Relaxed structures from a DFT study of these cases, among others:
- the reaction HBr(g) → HBr(surface, split or whole) on a rearranged form of bare monoclinic ZrO2(001), after adsorbing 0.9 HBr per nm²
- the reaction HBr(g) → HBr(surface, split or whole) on a rearranged form of bare monoclinic ZrO2(001), after adsorbing 2.8 HBr per nm²
- the removal of one surface atom as H2O(g) on a rearranged form of bare monoclinic ZrO2(001), after adsorbing 2.8 HBr per nm²
- the reaction HBr(g) → HBr(surface, split or whole) on a rearranged form of bare monoclinic ZrO2(001), after adsorbing 5.6 HBr per nm²
- the removal of one surface atom as ZrBr4(g) on a rearranged form of bare monoclinic ZrO2(001), after adsorbing 5.6 HBr per nm²
- the removal of one surface atom as H2O(g) on a rearranged form of bare monoclinic ZrO2(001), after adsorbing 5.6 HBr per nm²
- the reaction HBr(g) → HBr(surface, split or whole) on a rearranged form of bare monoclinic ZrO2(001), after adsorbing 8.4 HBr per nm²
- the removal of one surface atom as ZrBr4(g) on a rearranged form of bare monoclinic ZrO2(001), after adsorbing 8.4 HBr per nm²

They can include metastable forms and reference structures, such as a clean host or a free molecule. Learned potentials proposed many of the starting structures, and made any amorphous part.

The starting surface (64 O and 32 Zr atoms), relaxed in r2SCAN+rVV10 with the first 24 atoms held:
96
Lattice="10.2553 0 0 0 10.4642 0 0 0 29" pbc="T T F"
O 4.068 3.734 2
O 9.196 3.734 2
O 4.068 8.966 2
O 9.196 8.966 2
O 1.314 1.067 2.239
O 6.441 1.067 2.239
O 1.314 6.299 2.239
O 6.441 6.299 2.239
Zr 2.827 5.001 2.896
Zr 7.954 5.001 2.896
Zr 2.827 10.233 2.896
Zr 7.954 10.233 2.896
Zr 0.121 2.426 3.085
Zr 5.249 2.426 3.085
Zr 0.121 7.658 3.085
Zr 5.249 7.658 3.085
O 1.55 3.726 3.686
O 6.678 3.726 3.686
O 1.55 8.959 3.686
O 6.678 8.959 3.686
O 3.697 1.302 3.989
O 8.825 1.302 3.989
O 3.697 6.534 3.989
O 8.825 6.534 3.989
O 3.965 3.991 4.571
O 9.093 3.99 4.571
O 3.954 9.22 4.611
O 9.082 9.22 4.611
O 0.929 1.569 4.966
O 6.057 1.569 4.966
O 0.928 6.811 4.986
O 6.056 6.811 4.985
Zr 2.524 2.804 5.472
Zr 7.651 2.804 5.472
Zr 2.497 8.064 5.508
Zr 7.625 8.063 5.508
Zr 4.824 0.221 5.82
Zr 9.951 0.222 5.819
Zr 4.808 5.449 5.81
Zr 9.935 5.448 5.81
O 1.235 4.159 6.323
O 6.362 4.159 6.323
O 1.23 9.391 6.361
O 6.358 9.391 6.361
O 3.269 1.278 6.705
O 8.396 1.277 6.705
O 3.236 6.525 6.764
O 8.363 6.523 6.764
O 3.658 3.865 7.113
O 8.786 3.864 7.112
O 3.596 9.072 7.237
O 8.722 9.07 7.237
O 0.56 1.05 7.655
O 5.688 1.051 7.654
O 0.464 6.239 7.698
O 5.592 6.241 7.698
Zr 2.128 4.972 8.087
Zr 7.256 4.972 8.086
Zr 2.099 10.227 8.151
Zr 7.226 10.227 8.151
Zr 4.513 2.503 8.466
Zr 9.641 2.503 8.466
Zr 4.331 7.583 8.544
Zr 9.459 7.583 8.545
O 0.981 3.652 9.026
O 6.108 3.653 9.027
O 0.644 8.989 9.031
O 5.77 8.99 9.031
O 3.019 1.305 9.312
O 8.147 1.305 9.312
O 2.665 6.526 9.434
O 7.793 6.526 9.435
O 3.438 3.975 9.707
O 8.566 3.976 9.705
O 3.055 9.205 9.91
O 8.183 9.205 9.909
O 0.245 1.684 10.404
O 5.373 1.684 10.402
O 5.073 6.786 10.452
O 10.201 6.787 10.452
Zr 2.019 2.686 10.767
Zr 7.147 2.686 10.767
Zr 1.404 8.166 10.884
Zr 6.532 8.165 10.884
Zr 4.142 0.204 10.975
Zr 9.269 0.205 10.976
Zr 3.428 5.638 11.149
Zr 8.557 5.638 11.149
O 2.153 4.276 11.918
O 7.284 4.274 11.919
O 0.347 9.481 11.857
O 5.475 9.48 11.856
O 2.886 1.297 11.954
O 8.012 1.296 11.955
O 2.59 7.116 12.073
O 7.719 7.115 12.074

The starting surface (64 O and 32 Zr atoms), relaxed in r2SCAN+rVV10 with the first 24 atoms held:
96
Lattice="10.2553 0 0 0 10.4642 0 0 0 29" pbc="T T F"
O 4.068 3.734 2
O 9.196 3.734 2
O 4.068 8.966 2
O 9.196 8.966 2
O 1.314 1.067 2.239
O 6.441 1.067 2.239
O 1.314 6.299 2.239
O 6.441 6.299 2.239
Zr 2.827 5.001 2.896
Zr 7.954 5.001 2.896
Zr 2.827 10.233 2.896
Zr 7.954 10.233 2.896
Zr 0.121 2.426 3.085
Zr 5.249 2.426 3.085
Zr 0.121 7.658 3.085
Zr 5.249 7.658 3.085
O 1.55 3.726 3.686
O 6.678 3.726 3.686
O 1.55 8.959 3.686
O 6.678 8.959 3.686
O 3.697 1.302 3.989
O 8.825 1.302 3.989
O 3.697 6.534 3.989
O 8.825 6.534 3.989
O 3.953 3.988 4.612
O 9.08 3.988 4.612
O 3.953 9.22 4.612
O 9.08 9.22 4.612
O 0.933 1.579 4.966
O 6.061 1.579 4.966
O 0.933 6.811 4.966
O 6.061 6.812 4.966
Zr 2.49 2.838 5.505
Zr 7.617 2.838 5.505
Zr 2.489 8.07 5.505
Zr 7.617 8.07 5.505
Zr 4.812 0.234 5.808
Zr 9.94 0.234 5.808
Zr 4.813 5.467 5.808
Zr 9.94 5.466 5.808
O 1.23 4.181 6.341
O 6.358 4.181 6.341
O 1.23 9.413 6.341
O 6.357 9.413 6.341
O 3.277 1.331 6.732
O 8.405 1.331 6.732
O 3.277 6.563 6.732
O 8.404 6.563 6.732
O 3.614 3.9 7.247
O 8.741 3.9 7.248
O 3.613 9.132 7.248
O 8.741 9.132 7.247
O 0.532 1.049 7.639
O 5.66 1.05 7.639
O 0.533 6.282 7.639
O 5.66 6.282 7.639
Zr 2.078 4.996 8.172
Zr 7.206 4.997 8.172
Zr 2.078 10.229 8.172
Zr 7.205 10.229 8.172
Zr 4.401 2.393 8.475
Zr 9.528 2.393 8.474
Zr 4.401 7.625 8.475
Zr 9.528 7.625 8.474
O 0.829 3.652 9.014
O 5.956 3.653 9.014
O 0.829 8.884 9.014
O 5.957 8.884 9.014
O 2.937 1.244 9.367
O 8.065 1.244 9.368
O 2.938 6.475 9.367
O 8.065 6.477 9.368
O 3.193 3.929 9.99
O 8.32 3.931 9.989
O 3.192 9.162 9.99
O 8.32 9.162 9.99
O 0.212 1.505 10.295
O 5.34 1.506 10.295
O 0.212 6.738 10.295
O 5.339 6.738 10.295
Zr 1.64 2.806 10.895
Zr 6.767 2.807 10.895
Zr 1.639 8.039 10.896
Zr 6.768 8.038 10.895
Zr 4.062 0.231 11.083
Zr 9.189 0.232 11.083
Zr 4.061 5.464 11.082
Zr 9.19 5.463 11.083
O 0.447 4.164 11.74
O 5.574 4.165 11.74
O 0.446 9.396 11.741
O 5.575 9.397 11.74
O 2.82 1.497 11.979
O 7.948 1.499 11.979
O 2.82 6.731 11.98
O 7.949 6.73 11.98

The surface at one coverage (1 Br, 1 H, 64 O and 32 Zr atoms), relaxed in r2SCAN+rVV10 with the first 24 atoms held:
98
Lattice="10.2553 0 0 0 10.4642 0 0 0 29" pbc="T T F"
O 4.068 3.734 2
O 9.196 3.734 2
O 4.068 8.966 2
O 9.196 8.966 2
O 1.314 1.067 2.239
O 6.441 1.067 2.239
O 1.314 6.299 2.239
O 6.441 6.299 2.239
Zr 2.827 5.001 2.896
Zr 7.954 5.001 2.896
Zr 2.827 10.233 2.896
Zr 7.954 10.233 2.896
Zr 0.121 2.426 3.085
Zr 5.249 2.426 3.085
Zr 0.121 7.658 3.085
Zr 5.249 7.658 3.085
O 1.55 3.726 3.686
O 6.678 3.726 3.686
O 1.55 8.959 3.686
O 6.678 8.959 3.686
O 3.697 1.302 3.989
O 8.825 1.302 3.989
O 3.697 6.534 3.989
O 8.825 6.534 3.989
O 3.959 3.991 4.585
O 9.091 3.989 4.575
O 3.953 9.223 4.611
O 9.081 9.217 4.608
O 0.938 1.566 4.955
O 6.058 1.57 4.962
O 0.93 6.806 4.981
O 6.059 6.811 4.982
Zr 2.514 2.812 5.483
Zr 7.644 2.811 5.479
Zr 2.491 8.066 5.503
Zr 7.623 8.065 5.511
Zr 4.818 0.228 5.816
Zr 9.949 0.225 5.808
Zr 9.934 5.448 5.81
Zr 4.81 5.456 5.814
O 1.221 4.144 6.347
O 6.357 4.16 6.335
O 1.227 9.393 6.365
O 6.348 9.393 6.364
O 3.283 1.306 6.719
O 8.392 1.274 6.695
O 3.252 6.55 6.745
O 8.37 6.522 6.76
O 8.782 3.866 7.123
O 3.648 3.889 7.15
O 3.595 9.114 7.234
O 8.723 9.077 7.232
O 0.568 1.065 7.621
O 5.697 1.077 7.645
O 0.481 6.245 7.684
O 5.613 6.269 7.688
Zr 2.106 4.978 8.115
Zr 7.253 4.974 8.11
Zr 7.247 10.248 8.14
Zr 2.068 10.232 8.164
Zr 4.502 2.487 8.459
Zr 9.655 2.509 8.472
Zr 4.366 7.639 8.497
Zr 9.458 7.568 8.547
O 6.043 3.683 9.04
O 0.674 8.97 9.037
O 0.958 3.663 9.09
O 5.796 9.043 9.052
O 2.993 1.329 9.339
O 8.17 1.302 9.311
O 2.786 6.527 9.388
O 7.824 6.519 9.433
O 8.528 3.941 9.702
O 3.331 3.989 9.76
O 3.087 9.174 9.911
O 8.236 9.208 9.9
O 0.358 1.55 10.32
O 5.364 1.649 10.382
O 5.182 6.817 10.421
O 10.217 6.777 10.392
Zr 2.046 2.624 10.83
Zr 7.121 2.673 10.764
Zr 1.433 8.072 10.868
Zr 6.651 8.171 10.883
Zr 4.175 0.141 10.967
Zr 9.327 0.185 10.98
Zr 3.711 5.637 11.068
Zr 8.59 5.546 11.208
O 7.075 4.341 11.8
O 0.378 9.396 11.84
O 2.835 1.17 11.945
O 8.065 1.313 11.935
O 5.519 9.45 11.857
O 2.599 6.88 12.017
O 7.798 7.108 12.08
O 3.284 3.924 12.227
Br 0.21 4.05 12.531
H 3.083 3.902 13.168

The surface at one coverage (3 Br, 3 H, 64 O and 32 Zr atoms), relaxed in r2SCAN+rVV10 with the first 24 atoms held:
102
Lattice="10.2553 0 0 0 10.4642 0 0 0 29" pbc="T T F"
O 4.068 3.734 2
O 9.196 3.734 2
O 4.068 8.966 2
O 9.196 8.966 2
O 1.314 1.067 2.239
O 6.441 1.067 2.239
O 1.314 6.299 2.239
O 6.441 6.299 2.239
Zr 2.827 5.001 2.896
Zr 7.954 5.001 2.896
Zr 2.827 10.233 2.896
Zr 7.954 10.233 2.896
Zr 0.121 2.426 3.085
Zr 5.249 2.426 3.085
Zr 0.121 7.658 3.085
Zr 5.249 7.658 3.085
O 1.55 3.726 3.686
O 6.678 3.726 3.686
O 1.55 8.959 3.686
O 6.678 8.959 3.686
O 3.697 1.302 3.989
O 8.825 1.302 3.989
O 3.697 6.534 3.989
O 8.825 6.534 3.989
O 3.959 3.978 4.592
O 9.078 3.996 4.595
O 3.944 9.218 4.614
O 9.083 9.211 4.609
O 0.952 1.562 4.933
O 6.081 1.555 4.924
O 0.924 6.822 4.978
O 6.073 6.79 4.978
Zr 2.491 2.836 5.5
Zr 7.631 2.821 5.487
Zr 2.478 8.079 5.515
Zr 7.615 8.076 5.514
Zr 9.974 0.219 5.793
Zr 4.808 0.251 5.785
Zr 4.825 5.436 5.809
Zr 9.916 5.477 5.825
O 1.23 4.204 6.319
O 6.312 4.09 6.409
O 1.234 9.397 6.392
O 6.324 9.396 6.35
O 3.285 1.315 6.733
O 8.456 1.329 6.701
O 3.278 6.553 6.74
O 8.36 6.566 6.79
O 3.639 3.899 7.168
O 8.748 3.917 7.162
O 8.704 9.129 7.234
O 3.595 9.135 7.267
O 0.637 1.107 7.544
O 5.73 1.133 7.537
O 5.633 6.229 7.669
O 0.495 6.315 7.658
Zr 2.125 5.05 8.115
Zr 7.179 10.239 8.142
Zr 7.206 4.942 8.199
Zr 2.119 10.311 8.199
Zr 9.617 2.431 8.388
Zr 4.527 2.493 8.452
Zr 4.364 7.596 8.468
Zr 9.438 7.604 8.529
O 0.905 3.685 8.951
O 5.894 8.891 9.015
O 0.646 9.085 9.067
O 6.009 3.684 9.229
O 8.166 1.221 9.295
O 3.077 1.408 9.403
O 2.773 6.644 9.386
O 7.949 6.406 9.506
O 8.53 3.769 9.749
O 3.241 4.122 9.764
O 8.247 9.087 9.902
O 3.158 9.293 9.973
O 5.585 1.313 10.107
O 0.373 1.495 10.152
O 5.2 6.725 10.3
O 0.092 6.784 10.305
Zr 9.471 0.036 10.846
Zr 1.802 2.875 10.767
Zr 6.618 8.037 10.817
Zr 1.59 8.09 10.791
Zr 7.164 2.443 10.869
Zr 4.239 0.269 11.097
Zr 9.217 5.216 11.052
Zr 3.732 5.618 11.248
O 0.428 4.096 11.596
O 5.484 9.309 11.726
O 0.666 9.531 11.82
O 8.312 1.199 11.888
O 2.5 1.118 11.982
O 7.551 4.243 11.98
O 2.51 6.866 12.035
H 1.804 0.434 12.114
O 3.11 3.819 12.186
H 6.958 4.593 12.675
Br 8.436 7.321 12.762
Br 5.463 1.909 13.05
H 3.329 3.526 13.076
Br 5.261 5.873 13.4

The surface at one coverage (6 Br, 6 H, 64 O and 32 Zr atoms), relaxed in r2SCAN+rVV10 with the first 24 atoms held:
108
Lattice="10.2553 0 0 0 10.4642 0 0 0 29" pbc="T T F"
O 4.068 3.734 2
O 9.196 3.734 2
O 4.068 8.966 2
O 9.196 8.966 2
O 1.314 1.067 2.239
O 6.441 1.067 2.239
O 1.314 6.299 2.239
O 6.441 6.299 2.239
Zr 2.827 5.001 2.896
Zr 7.954 5.001 2.896
Zr 2.827 10.233 2.896
Zr 7.954 10.233 2.896
Zr 0.121 2.426 3.085
Zr 5.249 2.426 3.085
Zr 0.121 7.658 3.085
Zr 5.249 7.658 3.085
O 1.55 3.726 3.686
O 6.678 3.726 3.686
O 1.55 8.959 3.686
O 6.678 8.959 3.686
O 3.697 1.302 3.989
O 8.825 1.302 3.989
O 3.697 6.534 3.989
O 8.825 6.534 3.989
O 3.973 3.987 4.587
O 9.097 3.999 4.568
O 3.978 9.218 4.583
O 9.095 9.229 4.569
O 6.05 1.587 4.981
O 6.043 6.821 4.982
O 0.857 1.696 5.093
O 0.862 6.928 5.078
Zr 7.642 2.824 5.463
Zr 2.504 2.881 5.53
Zr 2.521 8.094 5.517
Zr 7.635 8.052 5.461
Zr 4.796 0.224 5.817
Zr 9.943 0.193 5.813
Zr 9.942 5.437 5.808
Zr 4.791 5.452 5.828
O 1.377 4.387 6.23
O 1.38 9.592 6.227
O 6.406 4.21 6.284
O 6.393 9.433 6.289
O 8.401 1.329 6.74
O 8.392 6.556 6.733
O 3.24 1.332 6.801
O 3.245 6.569 6.804
O 8.805 3.876 7.129
O 8.786 9.103 7.123
O 3.69 3.917 7.19
O 3.697 9.142 7.193
O 5.643 1.005 7.654
O 5.65 6.234 7.659
O 0.324 0.702 7.864
O 0.332 5.987 7.852
Zr 7.259 4.999 8.077
Zr 7.236 10.214 8.082
Zr 2.075 4.985 8.225
Zr 2.112 10.214 8.181
Zr 9.578 2.403 8.406
Zr 9.558 7.659 8.42
Zr 4.377 2.401 8.455
O 1.241 3.131 8.494
Zr 4.403 7.624 8.477
O 1.199 8.439 8.576
O 6.056 3.568 8.915
O 6.064 8.795 8.949
O 8.026 1.249 9.38
O 8.04 6.494 9.363
O 2.911 1.259 9.498
O 2.937 6.496 9.495
O 8.422 3.922 9.738
O 8.417 9.168 9.734
O 3.46 3.911 9.857
O 3.409 9.17 9.862
O 5.319 1.501 10.277
O 5.338 6.751 10.297
O 10.229 1.972 10.418
O 0.97 4.722 10.396
O 10.211 7.205 10.457
Zr 1.76 2.858 10.635
Zr 6.881 2.692 10.656
Zr 6.935 7.919 10.731
Zr 1.737 8.113 10.675
O 0.848 9.924 10.652
Zr 9.399 5.384 10.842
Zr 9.312 0.191 10.875
Zr 4.023 0.229 11.167
Zr 4.046 5.468 11.156
O 5.772 4.155 11.625
O 5.713 9.387 11.593
O 7.832 6.401 11.86
O 2.512 1.41 11.962
O 7.967 1.473 11.965
O 2.519 6.64 11.95
H 5.916 9.562 12.53
H 5.934 4.327 12.57
H 7.553 1.264 12.82
H 7.545 6.289 12.779
H 2.606 1.599 12.906
H 2.609 6.812 12.898
Br 8.683 9.118 12.964
Br 2.719 4.005 13.098
Br 9.344 4.089 13.094
Br 2.623 9.231 13.142
Br 5.248 1.264 13.493
Br 5.241 6.545 13.492

The surface at one coverage (9 Br, 9 H, 64 O and 32 Zr atoms), relaxed in r2SCAN+rVV10 with the first 24 atoms held:
114
Lattice="10.2553 0 0 0 10.4642 0 0 0 29" pbc="T T F"
O 4.068 3.734 2
O 9.196 3.734 2
O 4.068 8.966 2
O 9.196 8.966 2
O 1.314 1.067 2.239
O 6.441 1.067 2.239
O 1.314 6.299 2.239
O 6.441 6.299 2.239
Zr 2.827 5.001 2.896
Zr 7.954 5.001 2.896
Zr 2.827 10.233 2.896
Zr 7.954 10.233 2.896
Zr 0.121 2.426 3.085
Zr 5.249 2.426 3.085
Zr 0.121 7.658 3.085
Zr 5.249 7.658 3.085
O 1.55 3.726 3.686
O 6.678 3.726 3.686
O 1.55 8.959 3.686
O 6.678 8.959 3.686
O 3.697 1.302 3.989
O 8.825 1.302 3.989
O 3.697 6.534 3.989
O 8.825 6.534 3.989
O 3.956 3.994 4.606
O 9.089 3.987 4.597
O 3.965 9.219 4.576
O 9.082 9.212 4.605
O 0.936 1.572 4.956
O 6.057 1.589 4.979
O 0.935 6.804 4.972
O 6.045 6.826 4.99
Zr 2.504 2.823 5.49
Zr 7.627 2.837 5.497
Zr 2.508 8.063 5.488
Zr 7.618 8.074 5.505
Zr 4.818 0.213 5.8
Zr 9.947 0.225 5.805
Zr 4.809 5.462 5.831
Zr 9.945 5.456 5.812
O 1.234 4.166 6.341
O 6.379 4.203 6.319
O 1.238 9.396 6.333
O 6.376 9.426 6.34
O 3.275 1.301 6.712
O 8.378 1.308 6.747
O 8.384 6.549 6.758
O 3.26 6.559 6.768
O 3.65 9.129 7.145
O 3.624 3.881 7.216
O 8.765 3.884 7.202
O 8.726 9.12 7.236
O 0.515 1.034 7.594
O 5.63 1.01 7.68
O 5.635 6.247 7.69
O 0.508 6.253 7.658
Zr 7.234 4.998 8.146
Zr 2.127 10.251 8.122
Zr 2.073 4.945 8.163
Zr 7.227 10.266 8.165
Zr 4.376 2.386 8.493
Zr 9.549 2.38 8.457
Zr 9.462 7.599 8.478
Zr 4.373 7.663 8.477
O 0.889 3.561 9.015
O 6.053 3.572 8.959
O 5.982 8.888 9.001
O 0.718 8.968 8.996
O 2.739 1.429 9.25
O 8.005 1.328 9.414
O 2.846 6.479 9.425
O 7.989 6.485 9.44
O 3.166 9.132 9.709
O 3.266 3.942 9.899
O 8.447 3.945 9.877
O 8.345 9.185 10.004
O 0.184 1.4 10.224
O 0.153 6.752 10.23
O 5.17 6.85 10.338
O 5.22 1.688 10.385
Zr 1.731 7.998 10.556
Zr 1.793 2.55 10.8
Zr 6.94 2.783 10.752
Zr 6.674 8.123 10.849
H 3.163 0.006 11.026
H 4.74 1.203 11.076
Zr 3.963 5.446 11.135
Zr 9.19 5.461 11.134
Zr 9.264 0.136 11.211
O 0.605 4.188 11.47
O 5.739 4.375 11.451
O 3.015 0.759 11.642
O 0.599 9.255 11.769
O 7.576 1.101 11.861
O 7.733 6.678 11.959
O 2.611 6.768 12.004
O 5.605 9.19 12.053
H 6.064 4.629 12.336
H 0.778 4.313 12.424
H 2.896 0.399 12.548
H 0.695 9.164 12.732
H 7.284 1.061 12.797
H 2.158 6.628 12.867
H 7.739 6.756 12.926
Br 3.138 3.631 13.025
Br 8.065 3.773 13.085
Br 0.416 1.509 13.198
Br 0.07 6.303 13.595
Br 8.3 9.243 13.584
Br 5.157 6.443 13.741
Zr 5.424 9.216 14.043
Br 5.585 1.312 14.31
Br 2.848 9.311 14.296
Br 6.176 8.603 16.375

The surface at one coverage (9 Br, 9 H, 64 O and 32 Zr atoms), relaxed in r2SCAN+rVV10 with the first 24 atoms held:
114
Lattice="10.2553 0 0 0 10.4642 0 0 0 29" pbc="T T F"
O 4.068 3.734 2
O 9.196 3.734 2
O 4.068 8.966 2
O 9.196 8.966 2
O 1.314 1.067 2.239
O 6.441 1.067 2.239
O 1.314 6.299 2.239
O 6.441 6.299 2.239
Zr 2.827 5.001 2.896
Zr 7.954 5.001 2.896
Zr 2.827 10.233 2.896
Zr 7.954 10.233 2.896
Zr 0.121 2.426 3.085
Zr 5.249 2.426 3.085
Zr 0.121 7.658 3.085
Zr 5.249 7.658 3.085
O 1.55 3.726 3.686
O 6.678 3.726 3.686
O 1.55 8.959 3.686
O 6.678 8.959 3.686
O 3.697 1.302 3.989
O 8.825 1.302 3.989
O 3.697 6.534 3.989
O 8.825 6.534 3.989
O 3.97 3.986 4.564
O 9.098 3.989 4.573
O 3.96 9.231 4.61
O 9.087 9.217 4.6
O 0.923 1.585 4.989
O 6.044 1.586 4.997
O 0.921 6.826 4.988
O 6.05 6.823 4.983
Zr 2.517 2.834 5.481
Zr 7.642 2.827 5.473
Zr 2.511 8.059 5.497
Zr 7.629 8.059 5.495
Zr 4.811 0.229 5.848
Zr 9.957 0.204 5.818
Zr 4.806 5.44 5.8
Zr 9.947 5.447 5.813
O 1.283 4.214 6.29
O 6.381 4.189 6.307
O 1.255 9.401 6.334
O 6.376 9.421 6.337
O 3.258 6.526 6.739
O 8.366 6.53 6.74
O 3.237 1.314 6.79
O 8.385 1.299 6.752
O 3.677 3.879 7.124
O 8.749 3.871 7.126
O 3.641 9.095 7.222
O 8.756 9.102 7.214
O 0.505 0.971 7.675
O 5.603 0.979 7.721
O 0.463 6.214 7.7
O 5.613 6.221 7.683
Zr 2.158 4.998 8.128
Zr 7.237 5.014 8.084
Zr 2.126 10.209 8.166
Zr 7.194 10.198 8.16
Zr 9.493 2.376 8.407
Zr 4.311 2.43 8.525
Zr 4.367 7.595 8.518
Zr 9.549 7.641 8.492
O 0.768 3.652 8.849
O 5.972 3.644 8.998
O 0.903 8.822 8.989
O 6.046 8.76 9.001
O 2.719 6.643 9.321
O 7.929 1.322 9.435
O 8.003 6.531 9.397
O 2.833 1.22 9.488
O 3.137 3.844 9.659
O 8.379 3.959 9.725
O 3.308 9.187 9.907
O 8.406 9.204 9.883
O 0.048 1.632 10.264
O 5.21 1.601 10.366
O 5.186 6.866 10.404
O 0.049 6.893 10.463
Zr 1.633 2.872 10.644
Zr 6.864 2.772 10.678
Zr 1.817 7.905 10.74
Zr 6.945 7.911 10.798
H 4.881 6.068 10.867
Zr 9.147 0.242 11.137
Zr 9.18 5.325 11.066
Zr 4.006 0.248 11.205
O 0.622 4.312 11.539
O 0.66 9.597 11.455
O 5.66 9.401 11.555
O 7.484 1.196 11.908
O 7.5 6.22 11.902
O 2.685 1.658 12.028
H 1.632 5.364 11.951
O 2.251 6.162 12.047
O 8.083 3.75 12.304
Br 5.06 4.204 12.265
H 0.922 9.785 12.373
H 5.877 9.601 12.489
H 7.08 1.095 12.8
H 8.671 3.097 12.766
H 2.663 1.8 12.988
H 2.545 6.22 12.966
Br 8.285 8.91 13.039
Br 2.942 8.818 13.085
Br 10.104 1.498 13.463
Zr 7.137 5.233 13.722
Br 5.066 0.899 13.762
Br 9.668 5.852 14.083
Br 5.65 6.966 14.748
Br 2.587 3.886 14.843
H 1.162 3.991 14.864
Br 7.118 3.447 15.483

The surface at one coverage (12 Br, 12 H, 64 O and 32 Zr atoms), relaxed in r2SCAN+rVV10 with the first 24 atoms held:
120
Lattice="10.2553 0 0 0 10.4642 0 0 0 29" pbc="T T F"
O 4.068 3.734 2
O 9.196 3.734 2
O 4.068 8.966 2
O 9.196 8.966 2
O 1.314 1.067 2.239
O 6.441 1.067 2.239
O 1.314 6.299 2.239
O 6.441 6.299 2.239
Zr 2.827 5.001 2.896
Zr 7.954 5.001 2.896
Zr 2.827 10.233 2.896
Zr 7.954 10.233 2.896
Zr 0.121 2.426 3.085
Zr 5.249 2.426 3.085
Zr 0.121 7.658 3.085
Zr 5.249 7.658 3.085
O 1.55 3.726 3.686
O 6.678 3.726 3.686
O 1.55 8.959 3.686
O 6.678 8.959 3.686
O 3.697 1.302 3.989
O 8.825 1.302 3.989
O 3.697 6.534 3.989
O 8.825 6.534 3.989
O 3.969 3.985 4.566
O 9.091 3.991 4.586
O 3.964 9.223 4.586
O 9.096 9.217 4.566
O 0.93 1.574 4.985
O 6.053 1.577 4.981
O 0.925 6.809 4.981
O 6.058 6.806 4.984
Zr 2.518 2.821 5.483
Zr 7.645 2.816 5.477
Zr 2.518 8.049 5.477
Zr 7.646 8.053 5.483
Zr 4.82 0.218 5.832
Zr 9.952 0.191 5.806
Zr 4.825 5.423 5.806
Zr 9.947 5.45 5.832
O 1.26 4.178 6.328
O 6.371 4.151 6.347
O 1.243 9.383 6.346
O 6.387 9.41 6.328
O 8.388 1.273 6.735
O 3.261 6.505 6.735
O 3.228 1.286 6.77
O 8.356 6.518 6.77
O 3.675 3.857 7.12
O 8.802 9.089 7.12
O 8.75 3.846 7.152
O 3.622 9.078 7.151
O 0.499 0.992 7.69
O 5.608 1.01 7.676
O 0.481 6.242 7.676
O 5.628 6.224 7.689
Zr 2.142 5.004 8.114
Zr 7.245 4.991 8.116
Zr 2.117 10.223 8.116
Zr 7.269 10.236 8.114
Zr 4.392 2.429 8.512
Zr 9.469 2.367 8.467
Zr 4.342 7.599 8.466
Zr 9.519 7.661 8.512
O 0.767 3.676 8.976
O 5.894 8.91 8.977
O 5.974 3.665 9.084
O 0.847 8.896 9.082
O 7.841 1.43 9.326
O 2.714 6.661 9.325
O 2.849 1.274 9.457
O 7.977 6.507 9.457
O 3.174 3.893 9.62
O 8.302 9.125 9.62
O 8.415 3.994 9.748
O 3.288 9.226 9.746
O 5.251 1.505 10.406
O 0.044 1.711 10.367
O 0.124 6.736 10.404
O 5.173 6.943 10.367
Zr 1.781 2.861 10.588
Zr 6.909 8.095 10.589
Zr 6.937 2.698 10.698
Zr 1.81 7.929 10.696
H 10.045 0.911 10.857
H 4.918 6.144 10.856
Zr 3.937 0.156 11.15
Zr 9.064 5.389 11.15
O 0.656 4.271 11.742
O 5.786 9.504 11.745
O 2.438 1.368 11.936
O 7.568 6.604 11.938
H 6.898 0.348 12.178
O 7.445 1.163 12.191
O 8.017 3.793 12.174
Br 4.826 4.082 12.212
H 1.769 5.578 12.176
O 2.316 6.393 12.189
O 2.893 9.022 12.172
Br 9.958 9.31 12.209
H 0.63 3.98 12.682
H 5.759 9.216 12.685
H 2.3 1.499 12.9
H 7.433 6.737 12.903
H 7.873 1.221 13.072
H 7.707 3.838 13.106
H 2.742 6.451 13.071
H 2.585 9.068 13.104
Br 4.7 0.901 13.973
Br 9.831 6.132 13.972
Br 1.748 2.996 14.467
Br 6.886 8.233 14.476
Zr 4.362 3.458 14.982
Zr 9.505 8.688 14.979
Br 8.932 0.713 15.122
Br 3.783 5.946 15.127
Br 6.907 3.802 15.205
Br 1.793 9.044 15.195
Br 4.075 2.73 17.323
Br 9.249 7.944 17.317
